Computed values

Formula & Space group & Case & Theory & Mean atomic volume [Å³/atom] \\
\hline
tetragonal Na$_{2}$Bi$_{2}$O$_{2}$SSe & P4mm & +0.75% uniaxial strain parallel to [001] & r2SCAN+D4 & 19.0 \\
rhombohedral Sn$_{2}$Cd$_{3}$SSe$_{4}$ & R3m & - & PBEsol & 23.3 \\
tetragonal Hf$_{2}$Pd$_{3}$Ag & P4mm & - & rev-vdW-DF2 & 17.3 \\
tetragonal Ti$_{5}$Nb$_{3}$ & P4/mmm & - & PBEsol & 16.8 \\
tetragonal VPd$_{7}$ & I4/mmm & -1% uniaxial strain parallel to [110] & HSE06 & 14.5 \\
cubic Ca$_{6}$ZrSe$_{2}$S$_{6}$ & Fm$\bar{3}$m & - & HSE06 & 25.1 \\
tetragonal Ba$_{4}$Ga$_{4}$AlSi$_{3}$ & I$\bar{4}$2m & - & r²SCAN & 27.8 \\
hexagonal Ba$_{7}$SrO$_{8}$ & P$\bar{6}$m2 & - & r²SCAN & 20.1 \\